Computed values

[r²SCAN+rVV10] H-saturated Si(001)-(2×1) surface, reaction GeCl2(g) + H* → GeHCl2* (insertion in a surface bond) at a surface Ge atom next to Ge, cell area 2.36 nm² (remark: not checked against measurements): adsorption energy before reaction (negative if bound) = -0.66 eV, reaction energy (from the separated reactants to the product) = -1.14 eV